DFT results

When RbPbSbBr6 in P312 is calculated with r2SCAN+rVV10, the Br quadrupolar coupling constant C_Q (absolute value) is 145 MHz and the Br NQR frequency ν_NQR (highest line) is 80.9 MHz.
When Ag2PbGeS4 in Ama2 is calculated with r²SCAN, the Ge quadrupolar coupling constant C_Q (absolute value) is 7.23 MHz and the Ge NQR frequency ν_NQR (highest line) is 1.13 MHz.
When Hf6CrIn2 in P-62m is calculated with r²SCAN, the In quadrupolar coupling constant C_Q (absolute value) is 318 MHz and the In NQR frequency ν_NQR (highest line) is 53.0 MHz.
When NaBaZrF7 in Pnma is calculated with r²SCAN, the Ba quadrupolar coupling constant C_Q (absolute value) is 30.2 MHz, the Ba NQR frequency ν_NQR (highest line) is 15.2 MHz, the zirconium electric field gradient (V_zz) is 6.97 ×10²¹ V/m², the asymmetry parameter of the electric field gradient at Zr is 0.75, the Zr quadrupolar coupling constant C_Q (absolute value) is 29.7 MHz and the Zr NQR frequency ν_NQR (highest line) is 8.18 MHz.
We ran r²SCAN on LaNi3Cu in Imma and found that its Cu quadrupolar coupling constant C_Q (absolute value) is 34.9 MHz and its Cu NQR frequency ν_NQR (highest line) is 17.7 MHz.
When Sr2Cu2Ga3 in C2/m is calculated with r²SCAN, the Cu quadrupolar coupling constant C_Q (absolute value) is 27.0 MHz and the Cu NQR frequency ν_NQR (highest line) is 13.8 MHz.
When Cu2NiO4 in I41/a is calculated with r2SCAN+U, the Ni quadrupolar coupling constant C_Q (absolute value) is 40.0 MHz, the Ni NQR frequency ν_NQR (highest line) is 20.0 MHz, the oxygen electric field gradient (V_zz) is -10.8 ×10²¹ V/m², the asymmetry parameter of the electric field gradient at O is 0.53, the O quadrupolar coupling constant C_Q (absolute value) is 6.67 MHz and the O NQR frequency ν_NQR (highest line) is 1.91 MHz.
When SrVTeO6 in P312 is calculated with r²SCAN, the V quadrupolar coupling constant C_Q (absolute value) is 12.4 MHz, the V NQR frequency ν_NQR (highest line) is 2.65 MHz, the tellurium electric field gradient (V_zz) is 2.09 ×10²¹ V/m², the asymmetry parameter of the electric field gradient at Te is 0.54, the oxygen electric field gradient (V_zz) is 8.61 ×10²¹ V/m² and the asymmetry parameter of the electric field gradient at O is 0.40.
We ran r²SCAN on Ba2SrCaCu in P4/mmm and found that its Sr quadrupolar coupling constant C_Q (absolute value) is 1.42 MHz, its Sr NQR frequency ν_NQR (highest line) is 0.237 MHz, its calcium electric field gradient (V_zz) is -3.31 ×10²¹ V/m², its asymmetry parameter of the electric field gradient at Ca is 0.00, its Ca quadrupolar coupling constant C_Q (absolute value) is 3.26 MHz and its Ca NQR frequency ν_NQR (highest line) is 0.699 MHz.
When Ag9In2Bi in P4/mmm is calculated with r²SCAN, the Bi quadrupolar coupling constant C_Q (absolute value) is 145 MHz and the Bi NQR frequency ν_NQR (highest line) is 24.2 MHz.
We ran r²SCAN on Ca2Ga7Al in P-4m2 and found that its Al quadrupolar coupling constant C_Q (absolute value) is 6.65 MHz and its Al NQR frequency ν_NQR (highest line) is 1.99 MHz.
When Tl5Nb2S4Br9 in Immm is calculated with r2SCAN+rVV10, the S quadrupolar coupling constant C_Q (absolute value) is 30.6 MHz and the S NQR frequency ν_NQR (highest line) is 15.4 MHz.